DFT results

HSE gives a near-interface dangling-bond defect on a C atom bonded to three Si atoms, in SiO2 on the polar (0001)/(000-1) surfaces of 4H-SiC (0.8 Å into the 4H-SiC from interface 2, the C face, (000-1), of 4H-SiC against SiO2, total charge -1, reaction: C-H + H in a bond of the channel → bare C + H2) (remark: one path at one site in one model; the bonds that change differ from those named; an end point may not be fully relaxed; more than one step, with one saddle converged; this method missed its lab check) an energy of the transition state relative to the neutral dangling bond alone, H2 in the gas and an electron at the conduction edge of 4H-SiC of 1.50 eV.